First-principles data

transition-state theory on rev-vdW-DF2//r2SCAN+rVV10 predicts that the reaction O-H* + MoO2Cl2 → O-MoO2Cl* + HCl at a full inhibitor layer of bis(dimethylamino)dimethylsilane (bound by SiMe2(NMe2)2 + H* → SiC4H12N* + C2H7N; 2.1 per nm²) on amorphous SiO2 with 4.1 OH per nm² (1.45 nm² cell, gas at 10 Pa) (remark: not checked against measurements; one patch of a glass that a learned potential made; the slab has a lower form; with estimated vibrations) has a log10 of the net turnover frequency in s⁻¹ at 250 °C, neglecting competing reactions of -2.3, a log10 of the net turnover frequency in s⁻¹ at 400 °C, neglecting competing reactions of -1.9 and a log10 of the net turnover frequency in s⁻¹ at 550 °C, neglecting competing reactions of -1.6.